Simulation summary

Y5Ir19P12 (space group P-62m) by r2SCAN meta-GGA → 4d-projected local density of states at the Fermi level per eV per yttrium atom 0.37, 5d-projected local density of states at the Fermi level per eV per iridium atom 0.43, 3p-projected local density of states at the Fermi level per eV per phosphorus atom 0.15
C12H4CoS12 (space group P-1) by r2SCAN+rVV10 → 3d-projected local density of states at the Fermi level per eV per cobalt atom 0.19, 2p-projected local density of states at the Fermi level per eV per carbon atom 0.050, 1s-projected local density of states at the Fermi level per eV per hydrogen atom 0.00, 3p-projected local density of states at the Fermi level per eV per sulfur atom 0.098
Mg8Rh2Bi3 (space group Cmmm) by r2SCAN meta-GGA → 4d-projected local density of states at the Fermi level per eV per rhodium atom 0.23, 6s-projected local density of states at the Fermi level per eV per bismuth atom 0.016, 6p-projected local density of states at the Fermi level per eV per bismuth atom 0.62
K2SrSn4 (space group C2/c) by r2SCAN meta-GGA → 4d-projected local density of states at the Fermi level per eV per strontium atom 0.098, 5s-projected local density of states at the Fermi level per eV per tin atom 0.019, 5p-projected local density of states at the Fermi level per eV per tin atom 0.15
Pd2Cu3 (space group P4/mmm) by r2SCAN meta-GGA → 4d-projected local density of states at the Fermi level per eV per palladium atom 0.23, 3d-projected local density of states at the Fermi level per eV per copper atom 0.14
PtAg6 (space group R-3m) by r2SCAN meta-GGA → 5d-projected local density of states at the Fermi level per eV per platinum atom 0.28, 4d-projected local density of states at the Fermi level per eV per silver atom 0.040
Ba2SrSbN (space group P4/mmm) by r2SCAN+rVV10 → 5d-projected local density of states at the Fermi level per eV per barium atom 0.022, 4d-projected local density of states at the Fermi level per eV per strontium atom 0.008, 5s-projected local density of states at the Fermi level per eV per antimony atom 0.001, 5p-projected local density of states at the Fermi level per eV per antimony atom 0.004, 2p-projected local density of states at the Fermi level per eV per nitrogen atom 0.13
ScSn (space group Pnma) by r2SCAN meta-GGA → 3d-projected local density of states at the Fermi level per eV per scandium atom 0.75, 5s-projected local density of states at the Fermi level per eV per tin atom 0.010, 5p-projected local density of states at the Fermi level per eV per tin atom 0.20
Ni3Ti-type ZrPd3 by r2SCAN meta-GGA → 4d-projected local density of states at the Fermi level per eV per zirconium atom 0.27, 4d-projected local density of states at the Fermi level per eV per palladium atom 0.073
Hf3ZnAl3 (space group C2/m) by r2SCAN meta-GGA → 5d-projected local density of states at the Fermi level per eV per hafnium atom 0.78, 3d-projected local density of states at the Fermi level per eV per zinc atom 0.018, 3p-projected local density of states at the Fermi level per eV per aluminum atom 0.18
NpCu4Al8 (space group I4/mmm) by r2SCAN meta-GGA → 6d-projected local density of states at the Fermi level per eV per neptunium atom 0.43, 5f-projected local density of states at the Fermi level per eV per neptunium atom 0.43, 3d-projected local density of states at the Fermi level per eV per copper atom 0.059, 3p-projected local density of states at the Fermi level per eV per aluminum atom 0.14
YbPdSn2 (space group Cmcm) by r2SCAN meta-GGA → 5d-projected local density of states at the Fermi level per eV per ytterbium atom 0.32, 4f-projected local density of states at the Fermi level per eV per ytterbium atom 0.79, 4d-projected local density of states at the Fermi level per eV per palladium atom 0.17, 5s-projected local density of states at the Fermi level per eV per tin atom 0.059, 5p-projected local density of states at the Fermi level per eV per tin atom 0.25
Ni9Al2As (space group P4/mmm) by r2SCAN meta-GGA → 3d-projected local density of states at the Fermi level per eV per nickel atom 0.58, 3p-projected local density of states at the Fermi level per eV per aluminum atom 0.088, 4s-projected local density of states at the Fermi level per eV per arsenic atom 0.006, 4p-projected local density of states at the Fermi level per eV per arsenic atom 0.12
Mg2RhPt (space group Fm-3m) by r2SCAN meta-GGA → 4d-projected local density of states at the Fermi level per eV per rhodium atom 0.57, 5d-projected local density of states at the Fermi level per eV per platinum atom 0.23
CuPd4Se8 (space group F-43m) by r2SCAN meta-GGA → 3d-projected local density of states at the Fermi level per eV per copper atom 0.090, 4d-projected local density of states at the Fermi level per eV per palladium atom 0.38, 4p-projected local density of states at the Fermi level per eV per selenium atom 0.38
Zr6Ru5Cu (space group Immm) by r2SCAN meta-GGA → 4d-projected local density of states at the Fermi level per eV per zirconium atom 0.39, 4d-projected local density of states at the Fermi level per eV per ruthenium atom 0.22, 3d-projected local density of states at the Fermi level per eV per copper atom 0.15
Zr3TcZn2 (space group P4/mmm) by r2SCAN meta-GGA → 4d-projected local density of states at the Fermi level per eV per zirconium atom 0.72, 4d-projected local density of states at the Fermi level per eV per technetium atom 0.34, 3d-projected local density of states at the Fermi level per eV per zinc atom 0.014
Nb4GaC2N (space group P-6m2) by r2SCAN meta-GGA → 4d-projected local density of states at the Fermi level per eV per niobium atom 0.66, 4s-projected local density of states at the Fermi level per eV per gallium atom 0.043, 4p-projected local density of states at the Fermi level per eV per gallium atom 0.30, 2p-projected local density of states at the Fermi level per eV per carbon atom 0.11, 2p-projected local density of states at the Fermi level per eV per nitrogen atom 0.15
Gd2Sc2Ge2C (space group I4/mmm) by r2SCAN meta-GGA → 5d-projected local density of states at the Fermi level per eV per gadolinium atom 0.13, 4f-projected local density of states at the Fermi level per eV per gadolinium atom 0.007, 3d-projected local density of states at the Fermi level per eV per scandium atom 0.061, 4s-projected local density of states at the Fermi level per eV per germanium atom 0.001, 4p-projected local density of states at the Fermi level per eV per germanium atom 0.022, 2p-projected local density of states at the Fermi level per eV per carbon atom 0.017
MoRu7 (space group P-6m2) by r2SCAN meta-GGA → 4d-projected local density of states at the Fermi level per eV per molybdenum atom 0.36, 4d-projected local density of states at the Fermi level per eV per ruthenium atom 0.73
PdPtIn (space group P21/m) by r2SCAN meta-GGA → 4d-projected local density of states at the Fermi level per eV per palladium atom 0.31, 5d-projected local density of states at the Fermi level per eV per platinum atom 0.37, 5s-projected local density of states at the Fermi level per eV per indium atom 0.069, 5p-projected local density of states at the Fermi level per eV per indium atom 0.30
Cu3RuS4 (space group I-42m) by r2SCAN meta-GGA → 3d-projected local density of states at the Fermi level per eV per copper atom 0.22, 4d-projected local density of states at the Fermi level per eV per ruthenium atom 0.94, 3p-projected local density of states at the Fermi level per eV per sulfur atom 0.30
Mn2RuAl (space group F-43m) by r2SCAN meta-GGA → 3d-projected local density of states at the Fermi level per eV per manganese atom 0.28, 4d-projected local density of states at the Fermi level per eV per ruthenium atom 0.39, 3p-projected local density of states at the Fermi level per eV per aluminum atom 0.21
La3RuSi2 (space group Pnma) by r2SCAN meta-GGA → 5d-projected local density of states at the Fermi level per eV per lanthanum atom 0.55, 4f-projected local density of states at the Fermi level per eV per lanthanum atom 0.078, 4d-projected local density of states at the Fermi level per eV per ruthenium atom 0.82, 3p-projected local density of states at the Fermi level per eV per silicon atom 0.50